DFT results

Q: What does DFT (r2SCAN) give for HfNiPtGa (F-43m)?
A: The average Hf Bader charge is 1.76 e, the average Ni Bader charge is -0.47 e, the average Pt Bader charge is -1.59 e and the average Ga Bader charge is 0.30 e.